Computed values

Pca2_1 ZrO<sub>2</sub> (001) slab in vacuum (6 cation layers), polarization along c, 1 NH<sub>2</sub>⁻ adsorbed on the positive surface and 1 H⁺ on the negative surface per 27 Å² cell
functional: PBEsol on r²SCAN+rVV10 geometries
remark: not checked against measurements
surface energy (mean of both faces, relative to the crystal and free NH3 at 0 K): 1.32 J/m²
energy relative to the bulk monoclinic (P21/c) phase and free NH3 at 0 K: 417.6 meV per cation
energy of the crystal that it was cut from relative to the bulk monoclinic (P21/c) phase: 52.3 meV per cation

isolated slab with 5 metal-atom layers built from bulk P21/c HfO<sub>2</sub> in the (011) orientation, without adsorbed species
functional: r²SCAN+rVV10
remark: not checked against measurements
surface energy (mean of both faces): 2.15 J/m²
energy relative to the bulk monoclinic (P21/c) phase: 1001.2 meV per cation
magnitude of the difference between its faces' vacuum levels: 0.58 eV